formula; space group; case; functional; theoretical band gap [eV]; experimental value
Fr5AuBr4; I4/mmm; (100) surface, 10.3 Å film; HISS; 3.1; -
Al5GaAsP5; R3; -; B1WC; 2.6; -
NiAuSn4; P4/mmm; (101) surface, 11.2 Å film; hybrid DFT (HSE06); 0.0; -
RhNb; Pmma, orthorhombic; (110) face, film 7.8 angstroms in thickness; r2SCAN+rVV10; 0.0; bulk RhNb (phase not stated): band gap = 0 eV (a metal, no gap)